r2SCAN+rVV10 and r2SCAN gives SrAg$_{2}$SnSe$_{2}$S$_{2}$ in C2 (remark: signs depend on the cell's orientation) a piezoelectric modulus d$_{14}$ of -10.1 pC/N, a piezoelectric modulus d$_{16}$ of 7.3 pC/N, a piezoelectric modulus d$_{21}$ of 0.6 pC/N, a piezoelectric modulus d$_{22}$ of -1.4 pC/N, a piezoelectric modulus d$_{23}$ of 5.5 pC/N and a piezoelectric modulus d$_{25}$ of -39.2 pC/N.
r2SCAN+rVV10 gives Na$_{2}$AuSb in Cmcm (at a temperature of 300 K) a frequency at 50% cumulative lattice thermal conductivity for 100 nm grains of 30 cm-1 and a frequency at 90% cumulative lattice thermal conductivity for 100 nm grains of 132 cm-1.